First-principles data

## hexagonal TbNb6Sn6 (space group P6/mmm)
r²SCAN results
electrons per atom (filled shells, Tb 5d): 2.3
band centre from the Fermi level (filled shells, Tb 5d): -1.97 eV
electrons per atom (filled shells, Nb 4d): 4.3
band centre from the Fermi level (filled shells, Nb 4d): -2.01 eV
electrons per atom (filled shells, Sn 5s): 1.3
band centre from the Fermi level (filled shells, Sn 5s): -7.64 eV